DFT results

| Formula | Case | Functional | Remark | Reaction energy relative to isolated adsorbed species, without coadsorbate interactions [eV] |
|---|---|---|---|---|
| reaction IrO(cod)* → Ir(cod)* + O* on Ir(211) | cod: 1,5-cyclooctadiene | optB88-vdW//rev-vdW-DF2 | this method puts whole depositions too far uphill | -0.75 |